Computed values

At the OFR2 level, ScInMnMoO$_6$ (space group R3) shows a calculated band gap of 0.00 eV.

At the HSE level, the intermetallic Sc$_5$PtNi$_4$ (1 0 1) surface (space group P4/mmm) (9.3 Å slab) shows a calculated band gap of 0.00 eV.

At the r²SCAN level, the ordered Hg$_{0.4}$Zn$_{0.6}$Se (1 0 0) surface (space group Imm2) (4.1 Å slab) shows a calculated band gap of 2.09 eV.

At the GGA-PBEsol level, cesium silver selenide (CsAg$_3$Se$_2$) (space group C2/m) (remark: doubtful: the gap is so narrow that the bands may be crossed or inverted) shows a calculated band gap of 0.10 eV.

According to HSE, SrCO$_3$ (space group R32) has a calculated band gap of 6.38 eV.

According to r²SCAN+rVV10, Zr$_2$TaSe$_2$S$_3$Te (space group Cm) has a calculated band gap of 0.00 eV.

At the HSE level, intermetallic Sr$_5$AgZn$_4$ (space group P4/mmm) shows a calculated band gap of 0.00 eV.

According to HSE, the (0 1 0) surface of barium silver bismuth selenide (BaAgBiSe$_3$) (space group P2$_1$/m) (8.5 Å slab) has a calculated band gap of 2.11 eV.

According to r²SCAN+D3(BJ), niobium tin sulfide (NbSn$_3$S$_8$) (space group P2/m) has a calculated band gap of 0.00 eV.

At the HSE12s level, an isolated sheet of zirconium tin selenide (Zr$_2$Sn$_3$Se$_{10}$) (space group C2/m) (layer number N = 1) shows a calculated band gap of 1.30 eV.

According to r²SCAN, intermetallic V$_6$Mo (space group C2/m) has a calculated band gap of 0.00 eV.

At the r²SCAN level, the intermetallic ZrPdIn$_2$ (1 1 0) surface (space group P4/mmm) (6.8 Å slab) shows a calculated band gap of 0.00 eV.

At the GGA-PBEsol level, ordered LiIn$_2$BiSe$_{1.5}$S$_{0.5}$ (space group C2) shows a calculated band gap of 0.00 eV.

According to HSE, hafnium cobalt germanide (HfCo$_4$Ge$_6$) (space group I$\bar{4}$2m) has a calculated band gap of 0.00 eV.

At the HSE level, Y2CoSi2 (space group C2/m) shows a calculated band gap of 0.00 eV.

At the r²SCAN level, the ordered In$_{0.5}$Sc$_{0.5}$N (0 1 0) surface (space group Pmc2$_1$) (18.3 Å slab) shows a calculated band gap of 1.49 eV.